Calculated properties

With harmonic transition-state theory on rev-vdW-DF2, we obtain for the reaction MoHCp(CO)3* → MoH(CO)3* + (Cp)* on Mo(110) precovered with 1.7 (Cp) per nm² (surface cell area 1.75 nm²) (remark: this method missed its lab check on clean surfaces' barriers; only an estimate, as no saddle converged; may be too fast, as any rise to the separated fragments isn't counted) a decadic logarithm of the reactive sticking coefficient at 300 °C in the absence of blocking by the layer of 0.0.
Calculations on a Ga atom (bonded to 4 O at 1.80 to 1.89 Å) (the 3rd highest in coupling of 3 such) in amorphous Ga-Zn oxide (Ga:Zn = 5:1) (defect-free, quenched sample 5) with r2SCAN with semicore states (remark: such values missed their lab check; a learned potential made the glass) yield a ⁷¹Ga quadrupole coupling constant (C_Q) of -34.2 MHz.
Calculations on rutile GeO<sub>2</sub> (P42/mnm) doped with Cl on 1.04% of the O sites (7.5×10²⁰ cm⁻³) (periodically doped with neutral impurities, r2SCAN cell parameters from before doping, excluding SOC) with TASK on r2SCAN geometries (remark: the same calculation in HSE06 missed its lab check) yield a BM shift (undoped host, RBA, same electron density n) of 0.992 eV, a m*<sub>e</sub>,opt of the undoped host in the RBA at matched carrier density of 0.427 m0 and an unscreened plasma energy of the undoped host in the rigid-band approximation at the same electron concentration of 1.55 eV.
Calculations on the reaction Rh(EtCp)(cod)* → Rh(cyclo[C(CHCH3)CHCHCHCH])(cod)* + H* on Rh(211) precovered with 1.1 (EtCp) per nm² (1.78 nm² cell, cod: 1,5-cyclooctadiene) with RPBE//rev-vdW-DF2 (remark: an adsorbate's ring lies on the surface, and has nearly left its metal; the reactant is unbound in this method, so this means little) yield an intrinsic activation energy of the surface step, from the adsorbed reactant of 2.00 eV.
With r2SCAN+rVV10, we obtain for a freestanding (101)-oriented HfO<sub>2</sub> thin film 8 cation layers thick, cut from the ferroelectric orthorhombic Pca2_1 phase (polar axis: c, biaxial strain: -1.5%, adsorbates: none) (remark: not checked against measurements; it may have no barrier to the lower form; only metastable) an effective CN in cation plane 7, counted from the surface toward which the polarization points of 6.2 and an effective CN in cation plane 8, counted from the surface toward which the polarization points of 5.0.
With DFT (r2SCAN), we obtain for an O atom (bonded to 1 Ga and 2 Zn; 3.46 Å from the defect) at interstitial H (charge +1; as a hydroxyl; nearest metals Ga at 2.5 Å, Zn at 2.6 Å, Zn at 2.7 Å, Ga at 2.8 Å and Zn at 3.0 Å) in gallium zinc oxide (amorphous, 1 Ga per 2 Zn) (remark: such values missed their lab check; a learned potential made the glass; includes a lasting rearrangement of the glass; the sign means little, as η is near 1) an oxygen-17 quadrupolar coupling C_Q of 5.14 MHz and an asymmetry parameter of the nuclear quadrupole interaction of 0.94.
With r2SCAN+rVV10, we obtain for the reaction Si-O + HCl → Si-Cl + H-O of one molecule with one Si-O bond in SiO<sub>2</sub> in a low-density amorphous state (one site chosen for a low-lying TS, d(Si–O) = 1.62 Å, ∠Si–O–Si = 129°, 4 O on the attacked Si, 2 Si on the leaving O) (remark: the glass is a bond-switching model) a calculated band gap at Γ of the host cell before the molecule is added of 6.31 eV and a calculated supercell band gap at Γ with the unreacted molecule nearby of 6.04 eV.
Calculations on an O vacancy near the interface of Al2O3 on Al0.25Ga0.75N(0001) (4.8 Å into the amorphous Al2O3 from interface 1, the Ga face, (0001), of Al0.25Ga0.75N against Al2O3, total charge 0, reaction: the O vacancy + H2 → 2 H on its cations) with RPBE (remark: one path at one site in one model; the products have a lower arrangement; not checked against measurements) yield a reverse reaction barrier of 1.86 eV and a ΔE = E<sub>final</sub> − E<sub>initial</sub> of -1.08 eV.
With PBEsol on HSE06 geometries, we obtain for a pair made of silicon-site gallium and silicon-site gallium in zinc-blende Si<sub>0.5</sub>Ge<sub>0.5</sub> (an ordered alloy, charge -1, spin 1/2, about C2v symmetry, nucleus: Si with 4 Ge at 2.39 to 2.41 Å, 4.58 Å from the atom with the most spin, mean of 4 alike) (remark: the cell is far too small for this state; the isotropic part lacks core polarization) a ²⁹Si isotropic hf coupling (A<sub>xx</sub> + A<sub>yy</sub> + A<sub>zz</sub>)/3 of 1.08 MHz and an A<sub>dip</sub>(²⁹Si) (A∥ = A<sub>iso</sub> + 2A_dip) of -0.83 MHz.
With harmonic transition-state theory on optB88-vdW//rev-vdW-DF2, we obtain for the surface reaction Ru(acac)3(ads) → Ru(acac)2(ads) + acac(ads) on Ru(10-15) at an initial B coverage of 10.6 nm⁻² (1.69 nm² cell, acac: acetylacetonate) (remark: the same calculation in rev-vdW-DF2 missed its lab check on clean surfaces' barriers; the surface itself rearranges; the search may have missed a lower arrangement of the layer; DFT didn't follow the whole path; may be too fast, as any rise to the separated fragments isn't counted) a base-10 logarithm of the reactive sticking coefficient at 300 °C of 0.0.
With DFT (r2SCAN), we obtain for interstitial O near the interface of Al2SiO5 on GaN(0001) (0.0 Å into the amorphous Al2SiO5 from interface 2, the N face, (000-1), of GaN against Al2SiO5, bonded to 1 Al + 3 Ga at charge +2, bonded to 1 Ga + 2 Si at charge -2, Fermi level at the VBM of GaN, against O2 molecules) (remark: one site in one model; not checked against measurements) a formation energy for a defect charge of 0 of -0.31 eV, a formation energy for a defect charge of -1 of 1.83 eV and a formation energy for a defect charge of -2 of 3.64 eV.
With r2SCAN-D4//ωB97X-D3(BJ), we obtain for the gas-phase dissociative electron attachment e⁻ + Ni(allyl)(hfac) → Ni(allyl)⁻ + hfac (hfac: hexafluoroacetylacetonato) (remark: not checked against measurements) a thermochemical onset at 0 K of 4.52 eV.
Calculations on the nitrogen-vacancy–oxygen complex near the interface of Si<sub>3</sub>N<sub>4</sub>-capped polar Al<sub>0.25</sub>Ga<sub>0.75</sub>N (interface 1: metal-face Al<sub>0.25</sub>Ga<sub>0.75</sub>N(0001)/Si<sub>3</sub>N<sub>4</sub>, 1.4 Å into Al<sub>0.25</sub>Ga<sub>0.75</sub>N) with TASK (remark: one site in one model; shallow levels aren't counted) yield a q (E<sub>VBM</sub> ≤ E<sub>F</sub> ≤ E<sub>CBM</sub>, Al<sub>0.25</sub>Ga<sub>0.75</sub>N) of 1 e.
Calculations on the decomposition of SiH<sub>4</sub>* into SiH<sub>3</sub>* and H* over Si-terminated C54 TiSi<sub>2</sub>(111) with N(CH<sub>3</sub>)<sub>2</sub> preadsorbed at 3.7 × 10¹⁴ cm⁻² (surface cell area 1.36 nm²) with optB88-vdW//rev-vdW-DF2 (remark: the same calculation in rev-vdW-DF2 missed its lab check on clean surfaces' barriers; the barrier may be far too high, as the top wasn't joined to the reactant; any barrier to entering the layer is left out; no saddle, as the path falls straight to the products) yield an E<sub>a</sub>,app along the proposed path (gas-phase reactant as reference) of 0.31 eV.
With ωB97X-D3(BJ), we obtain for gaseous AsMe2(SiMe3)⁺ (doublet, cation of: dimethyl(trimethylsilyl)arsine) a zero point energy (ZPE) of 5.082 eV.
Calculations on rutile GeO2 (P42/mnm) with F on 1.04% of the O sites (7.5×10²⁰ cm⁻³) (periodic array of neutral dopants, at the undoped r2SCAN lattice) with DFT (r2SCAN) (remark: not checked against measurements) yield a Δ<sub>SOC</sub>(E<sub>F</sub> − E<sub>C</sub>) for the undoped host with rigid bands at the same electron concentration n of 0.000 eV.
Calculations on decohesion between adjacent (110) planes in tetragonal ZrAl<sub>3</sub> in I4/mmm, #139 (D0₂₃ structure, cleavage through one atomic plane with its atoms split between the two halves, Al outermost on both sides) with DFT (r2SCAN) (remark: not checked against measurements; r2SCAN probably overstates the clean faces' magnetism) yield an ideal work of separation to form two surfaces relaxed with (1×1) periodicity of 3.28 J/m^2.
With HISS, we obtain for substitutional C on an O site with added H near the amorphous Al<sub>2</sub>O<sub>3</sub>/amorphous In<sub>3</sub>GaZn<sub>2</sub>O<sub>8</sub> interface (0.3 Å from interface 1 on the amorphous Al<sub>2</sub>O<sub>3</sub> side) (remark: one site in one model; the glass itself may hold the carrier; the passivant doesn't stay bonded at the defect; includes a wider rearrangement of the stack; an unsure charge correction; the same calculation in HSE06 missed its lab check) a (+7/+5) charge transition level above the VBM of amorphous In<sub>3</sub>GaZn<sub>2</sub>O<sub>8</sub> of 2.81 eV.
Calculations on Pt on Si's site next to interstitial Li in diamond cubic Si in Fd-3m (in its lowest form at each charge) with DFT (r2SCAN) (remark: the spin is unsure) yield a relaxation volume in charge state 0 of 4.5 Å3, a minimum dE_f/dε over defect orientations for biaxial tensile strain in the (001) plane, charge state 0 of -139 meV/%, a largest (most positive or least negative) strain derivative of the formation energy among defect orientations, (001) biaxial tension, q = 0 of 17 meV/%, a dE_f/dε for uniaxial stress ∥ [110] (ε > 0 in tension, q = 0, min. over orientations) of -104 meV/% and a strain derivative of the defect formation energy for uniaxial stress along [110] (tensile strain positive), charge state 0, maximum over defect orientations of 21 meV/%.
Calculations on a thermal (non-plasma) ALD process for NiAl on Al-terminated NiAl(100) with sequential Ni(N,N'-diisopropylacetamidinate)2, AlCl₃ and H₂ exposures (doses: 10 Pa for 2 s then 100 Pa for 10 s then 100 Pa for 10 s, with 5 s purges, iPr-amd: N,N'-diisopropylacetamidinate) with a mean-field microkinetic model on r2SCAN+rVV10//rev-vdW-DF2 (worse than guessing on published processes) (remark: this model missed its lab check; the model has no sink for the precursor's carbon, so any that stays limits growth; no growth of NiAl, with solid C favoured; that may be false, as this functional puts deposition too far uphill; not yet steady) yield a net Al gain per ALD cycle at a substrate temperature of 100 °C of 0.00 atoms/nm² and a net Ni gain per ALD cycle at a substrate temperature of 100 °C of 0.00 atoms/nm².
Calculations on the reaction Ga(CH3)3(g) → Ga(CH3)2* + CH3* (dissociative adsorption; Ga(CH3)2 goes to the Sb atom and CH3 to the In atom) at two bonded surface atoms (bare In and bare Sb) on InSb(110) clean surface (1.80 nm² surface cell) with RPBE//r2SCAN+rVV10 (remark: not checked against measurements) yield a pre-reaction adsorption energy, negative when bound of 0.33 eV and an E<sub>rxn</sub> (product vs. separated reactants) of 0.17 eV.
Calculations on the reaction Ir(cod)(Cp)* + O* → Ir(cyclo[CCHCHCHCH])(cod)* + OH* on Ir(211) (cod: 1,5-cyclooctadiene) with harmonic transition-state theory on rev-vdW-DF2 (remark: this method missed its lab check on barriers; an adsorbate's ring lies on the surface, and has nearly left its metal; the barrier may be far too high, as the path may not begin at the reactant's lowest pose) yield a log10 of the site-normalized forward rate constant in s⁻¹ at unit coverages, 200 °C of -2.0, a log10 of the site-normalized forward rate constant in s⁻¹ at unit coverages, 300 °C of 0.6, a log10 of the site-normalized forward rate constant in s⁻¹ at unit coverages, 400 °C of 2.4 and a base-10 logarithm of the per-site reverse rate constant in s⁻¹ at 300 °C and unit coverages of -10.7.
Calculations on tetragonal (P42/nmc) ZrO2 with Mg on 3.12% of the cation sites, compensating vacancies on 1.56% of the O sites and uncompensated vacancies on 3.12% of the O sites (stress-free, one quasi-random Zr31MgO61 cell) with hybrid DFT (HSE06) (remark: not checked against measurements) yield a smallest pseudocubic lattice constant of 5.073 Å, an intermediate-length cell edge in the pseudocubic setting of 5.073 Å and a largest of the three pseudocubic cell lengths of 5.188 Å.
With ωB97X-D3(BJ), we obtain for gaseous Pt(OH)(Me-amd)⁺ (doublet, cation of: (N,N'-dimethylacetamidinato)(hydroxo)platinum) a Pt–O distance of 1.877 Å, a minimum Pt–N distance between central atom and ligand of 1.955 Å, a largest Pt–N separation between centre and ligand of 1.981 Å, a N–Pt–N interatomic angle of 64 °, a smallest angle subtended at platinum by its nitrogen and oxygen neighbours of 127 ° and a maximum N–Pt–O valence angle of 169 °.
With hybrid DFT (HSE06), we obtain for V_Ge near the interface of SiO<sub>2</sub> on a strain-relaxed Si<sub>0.25</sub>Ge<sub>0.75</sub>(001) substrate (d<sub>int</sub> = 4.7 Å in Si<sub>0.25</sub>Ge<sub>0.75</sub> (interface #2), 1NN shell: 3 Ge, 1 Si) (remark: one site in one model; the carrier is trapped on other atoms nearby) a net spin moment of the cell at charge +1 of 1 Bohr magnetons, a closest Ge–Ge distance across the vacancy at charge +1 of 3.33 Å and a maximum Hirshfeld spin moment on a single atom (Ge), charge state +1 of 0.36 Bohr magnetons.
With HSE06 ΔSCF on r2SCAN geometries, we obtain for a metal with a share of the trapped electrons at interstitial H (charge -1; with two electrons trapped on metals) in amorphous InGaZnO_x (In/Ga/Zn molar ratio 1/4/1) (remark: not checked against measurements; a learned potential made the glass; some sites may ionize in a larger cell; most sites include a lasting rearrangement of the glass; most sites are probably less stable than at charge +1) an intersite spread in the chemical shift of the Ga 2p photoelectron binding energy (1σ, restricted to the 17 sites where that atom is Ga) of 0.35 eV.
With transition-state theory on RPBE with r2SCAN+rVV10's prefactor, we obtain for a single Au adatom at an A step (with a square microfacet) of Mg(0001) (remark: the same calculation in r2SCAN+rVV10 missed its lab check on barriers; the adatom is metastable, as it's lower once it enters or rearranges the surface; the prefactor is assumed, and may be tenfold off; only a scale, as the barrier is under 3 kT) an exchange rate per path for step descent at 25 °C of 2e+11 s⁻¹, an exchange rate per path for step descent at 100 °C of 2.7e+11 s⁻¹, an exchange rate per path for step descent at 250 °C of 3.8e+11 s⁻¹ and an exchange rate per path for step descent at 400 °C of 4.5e+11 s⁻¹.
With r2SCAN+rVV10, we obtain for one H2O molecule in hydrogenated amorphous silicon carbonitride (SiCN:H) with 21% H (modelled as Si46N32C26H28) (at one cell's bottleneck, in a ring of 10 Si, 6 C and 4 N atoms, centred 1.71 Å from the nearest atom of the undisturbed glass, closest contact H to H 1.60 Å, at the transition state) (remark: the glass is a bond-switching model; for the intact gas, which may also react with the glass) a 7th highest harmonic eigenfrequency of the guest with the glass immobilised of 320 cm⁻¹ and a 8th highest harmonic eigenfrequency of the guest with the glass immobilised of 160 cm⁻¹.
With ωB97M-V/SMD//B3LYP-D4 with no outer waters, we obtain for [Ti(H<sub>2</sub>PO<sub>4</sub>)(OH)(H<sub>2</sub>O)<sub>4</sub>]⁺ dissolved in water (octahedral, doublet, ligand bound by 1 phosphoryl O, protonated at phosphoryl O ×2; ligand, in any protonation state: phosphate) an E<sub>HOMO</sub> of -8.441 eV, an ε<sub>LUMO</sub> (orbital may be diffuse) of 0.431 eV, a Gibbs energy of solvation in a continuum solvent of -412.0 kJ/mol and a dipole moment about the center of mass of 17.78 D.
With r2SCAN on HSE06 geometries, we obtain for a pair made of gallium-site magnesium and gallium-site zinc in zinc-blende GaP in F-43m, #216 (charge -1, spin 1/2, about Cs symmetry, nucleus: P with 4 Ga at 2.35 to 2.37 Å, 3.73 Å from the atom with the most spin, mean of 2 alike) (remark: probably depends on the cell's size; the isotropic part lacks core polarization) an isotropic ³¹P hyperfine coupling constant of 14.7 MHz and an anisotropic part of the ³¹P hyperfine tensor, (A∥ − a<sub>iso</sub>)/2 of 11.7 MHz.
With r2SCAN ΔSCF on r2SCAN+rVV10 geometries, we obtain for a C atom (in C2H5; bonded to 3 H and C, and to Co of the surface) of the adsorbed product of the step ZnEt* → Zn* + Et* (earlier: ZnEt2 dissociates at its bond to Et) on adsorbate-free Co (0001) facet (surface coverage 1.19 nm⁻²) (remark: its lab check passed, but had no case like this; the product may have lower forms) a C 1s core-level binding energy relative to E<sub>F</sub> (calibrated against one experimental peak) of 284.80 eV.
Calculations on the reaction Si-Si + H2S → Si-SH + H-Si of one molecule with one Si-Si bond in hydrogenated amorphous Si network (H<sub>12</sub>Si<sub>108</sub>) in which 10% of the atoms are H (for a typical Si–Si bond of 2.41 Å, with 4 Si neighbors on the attacked atom and 4 on the leaving atom, whose other bonds make angles of 90°, 107° and 118° with this bond) with r2SCAN on r2SCAN+rVV10 geometries (remark: not checked against measurements; a learned potential made the glass; some cells of the glass have a lower form) yield an encounter complex energy relative to the infinitely separated molecule and glass of 0.73 eV.